With r²SCAN, we obtain for YbGa3 in I4/mmm, no. 139 a magnetic moment of 0.0 Bohr magnetons per atom.

With r2SCAN+rVV10, we obtain for BaPbF6 (barium hexafluoroplumbate) in P1, no. 1 a magnetic moment of 0.0 Bohr magnetons per atom.